First-principles data

When a B atom (in BCl2; bonded to 2 Cl, and to Si of the surface) of reacted BCl3 (split into BCl2 (on Si) and Cl (on Si)) on clean Si(111)-(2×2) adatom–rest-atom surface (surface concentration Γ = 0.65 nm⁻²) is calculated with HSE06 ΔSCF on r²SCAN+rVV10 geometries (remark: its lab check passed, but had no case like this; the real surface's full reconstruction is left out; other products may be lower; less sure, as electrons probably drifted into a level that the hole pulls down), the B 1s core ionization energy (relative to the vacuum level of the surface with no adsorbate, calibrated using one experimental peak) is 195.82 eV.
When a B atom (in B2H5; bonded to 4 H and B) of the adsorbed product of the step B2H6 → H* + B2H5* (B2H6 dissociates at its B-H bond) on bare Mo(110) (coverage 0.89 per nm²) is calculated with PBEsol ΔSCF on r²SCAN+rVV10 geometries (remark: its lab check passed, but had no case like this; the product may have lower forms), the B 1s core-level binding energy relative to EF (calibrated against one experimental peak) is 188.72 eV.
When an added B atom (bonded to 3 Si at 2.00 to 2.02 Å; 1.0 Å into the Si from the interface) at a Si dangling bond (backed by three Si, a model of the Pb1 centre) with B in place of the Si (charge -1; spin moment 1 μB; 1.0 Å into the Si from the interface) in a stack of SiO2 on Si(001) is calculated with HSE06 ΔSCF (remark: atoms' shifts narrowly missed their lab check; one small model of the interface; the mean of any spin-split line), the Si-VBM-referenced B 1s binding energy Eb with single-line calibration to experiment is 186.66 eV.
When a B atom (bonded to 3 Cl, and to O of the surface) of intact adsorbed BCl3 on hydroxylated wz-ZnO(0001) (5.6 μ-OH nm⁻²) (surface concentration Γ = 0.92 nm⁻²) is calculated with r²SCAN ΔSCF on r²SCAN+rVV10 geometries (remark: its lab check passed, but had no case like this; the slab has an unscreened polarization field; the slab's own field lowers the top's lines by roughly 0.2 eV against the substrate's; at best metastable, as a reacted form is lower; a bond of the surface opens), the B 1s core ionization energy (relative to the vacuum level of the surface with no adsorbate, calibrated using one experimental peak) is 195.39 eV.
We ran RPBE ΔSCF on r²SCAN+rVV10 geometries on a B atom (in B2H5; bonded to 3 H and B, and to 3 Co of the surface) of the adsorbed product of the step B2H6 → H* + B2H5* (B2H6 dissociates at its B-H bond) on bare (0001)-oriented cobalt surface (surface concentration Γ = 1.19 nm⁻²) (remark: its lab check passed, but had no case like this; the product may have lower forms) and found that its B 1s core-level binding energy relative to EF (calibrated against one experimental peak) is 189.90 eV.
When a B atom (bonded to 3 F, and to O of the surface) of intact adsorbed BF3 on hydroxylated monoclinic ZrO2(-111), with 4.5 bridging OH per nm² (coverage 0.75 per nm²) is calculated with PBEsol ΔSCF on r²SCAN+rVV10 geometries (remark: its lab check passed, but had no case like this; a bond of the surface opens), the B 1s core ionization energy (relative to the vacuum level of the surface with no adsorbate, calibrated using one experimental peak) is 198.96 eV.
We ran r²SCAN ΔSCF on r²SCAN+rVV10 geometries on a B atom (in BH2; bonded to 2 H, and to 3 Al of the surface) of the adsorbed product of the step BH3 → BH2* + H* on bare Al(111) (coverage 0.91 per nm²) (remark: its lab check passed, but had no case like this; the product may have lower forms) and found that its B 1s core-level binding energy relative to EF (calibrated against one experimental peak) is 187.35 eV.
We ran r²SCAN ΔSCF on r²SCAN+rVV10 geometries on a B atom (in BH2; bonded to 2 H, and to N and Ti of the surface) of the adsorbed product of the step BH3 → BH2* + H* on clean (100)-oriented TiN surface (surface concentration Γ = 0.86 nm⁻²) (remark: its lab check passed, but had no case like this; the product may have lower forms) and found that its B 1s core-level binding energy relative to EF (calibrated against one experimental peak) is 188.90 eV.
When an added B atom (bonded to 3 N at 1.46 to 1.50 Å; 6.6 Å into the amorphous Si3N4 from the interface) at a Si dangling bond (backed by three N) with B in place of the Si (charge 0; 6.6 Å into the amorphous Si3N4 from the interface) in a stack of layer of SiO₂ on top of Si₃N₄ is calculated with r²SCAN ΔSCF on HSE06 geometries (remark: atoms' shifts narrowly missed their lab check; one small model of the interface), the B 1s core-level binding energy referenced to the a-Si₃N₄ VBM (calibrated against one experimental line) is 190.27 eV.
When a B atom (bonded to 3 I, and to O of the surface) of intact adsorbed BI3 on OH-terminated α-cristobalite SiO₂(101) bearing 4.9 single Si–OH groups per square nanometer (surface concentration Γ = 0.61 nm⁻²) is calculated with r²SCAN ΔSCF on r²SCAN+rVV10 geometries (remark: its lab check passed, but had no case like this), the B 1s core ionization energy (relative to the vacuum level of the surface with no adsorbate, calibrated using one experimental peak) is 198.08 eV.
When a B atom (in BCl2; bonded to 2 Cl, and to C of the surface) of reacted BCl3 (split into BCl2 (on C and Si) and Cl (on Si)) on unterminated 4H-SiC(11-20) surface (surface concentration Γ = 0.93 nm⁻²) is calculated with r²SCAN ΔSCF on r²SCAN+rVV10 geometries (remark: its lab check passed, but had no case like this; other products may be lower; less sure, as electrons probably drifted into a level that the hole pulls down), the B 1s core ionization energy (relative to the vacuum level of the surface with no adsorbate, calibrated using one experimental peak) is 196.98 eV.